{"formula": "Sr3Zn6Sb5As", "sg": "P31m", "xc": "PW91", "volume per atom [Å³ per atom]": 27.2}
{"formula": "TaMoS3Se", "sg": "P3m1", "case": "iodine substituting for sulfur (site 1 of 3), 1 in every 12 substituted", "xc": "vdW-DF-cx", "remark": "doubtful: it includes the strain energy of another functional's geometry", "ΔE_sub [eV]": 0.45}